First-principles data

subsurface interstitial P under the Co/Si-terminated CoSi2(110) surface, 1.2 P atoms/nm², most stable site 2.15 to 4.3 Å deep by BEEF-vdW on rescaled rev-vdW-DF2 geometries (remark: the same calculation in rev-vdW-DF2 missed its lab check on pure metals) → formation energy of absorbed P from gas-phase PH3 with 3/2 H2(g) as by-product (negative means exothermic) 2.18 eV, energy with respect to surface-adsorbed P 3.15 eV
the reaction cyclo[C(CH2CH3)(O)CHCHCHCH]* → cyclo[C(CH2CH3)(O)CHCCHCH]* + H* on Ir(100) by rev-vdW-DF2 → length of the breaking C-H bond in the transition state 1.60 angstrom, magnitude of the imaginary vibrational wavenumber at the saddle point, slab kept rigid 911 cm⁻¹, net Bader charge of the adsorbate at the transition state -0.69 e, ΔZPE‡ (forward) -0.20 eV